{"compound": "Y4AlSe3", "space_group": "I4/mmm", "method": "DFT (r2SCAN)", "density [g/cm³]": 5.17, "energy above competing phases [meV/atom]": 10, "states at Fermi level [per eV per atom]": 0.25}
{"compound": "Pd3Cu", "space_group": "R-3m", "method": "DFT (r2SCAN)", "density [g/cm³]": 11.19, "cohesive energy [eV/atom]": 4.08, "states at Fermi level [per eV per atom]": 0.975}
{"compound": "InI2Br", "space_group": "P1", "method": "r2SCAN+rVV10", "density [g/cm³]": 5.07, "energy above competing phases [meV/atom]": 8, "cohesive energy [eV/atom]": 2.50}
{"compound": "Sb8Te9", "space_group": "R-3m", "method": "r2SCAN+rVV10", "density [g/cm³]": 6.35, "energy above competing phases [meV/atom]": 1, "cohesive energy [eV/atom]": 2.73, "states at Fermi level [per eV per atom]": 0.01}
{"compound": "Y2TiN3", "space_group": "P-3m1", "method": "DFT (r2SCAN)", "density [g/cm³]": 5.85, "energy above competing phases [meV/atom]": 120, "cohesive energy [eV/atom]": 6.38, "states at Fermi level [per eV per atom]": 0.25}
{"compound": "AuAl15Bi8As8", "space_group": "C2", "method": "r2SCAN+rVV10", "density [g/cm³]": 5.55, "energy above competing phases [meV/atom]": 140, "cohesive energy [eV/atom]": 3.48, "states at Fermi level [per eV per atom]": 0.16}
{"compound": "beta-MoO3", "space_group": "P21/c", "method": "r2SCAN+U", "density [g/cm³]": 4.54, "energy above competing phases [meV/atom]": -37, "experimental value": "MoO3 (Pnma): density 4.632 g/cm³"}
{"compound": "InSb", "space_group": "P4/nmm", "method": "r2SCAN+rVV10", "density [g/cm³]": 6.80, "energy above competing phases [meV/atom]": 174, "cohesive energy [eV/atom]": 2.75, "states at Fermi level [per eV per atom]": 0.27, "experimental value": "InSb (F-43m): density 5.8 g/cm³, cohesive energy 523 kJ/mol, or 2.71 eV per atom"}